Calculated properties

Calculations on ordered Mg$_{2}$Zn$_{0.5}$Hg$_{1.5}$La (Amm2, #38) with optB86b-vdW (remark: doubtful: it includes the strain energy of another functional's geometry) yield a mixing energy relative to Mg$_{2}$LaZn$_{2}$ and Mg$_{2}$LaHg$_{2}$ in the I4/mmm structure of -0.250 meV per atom.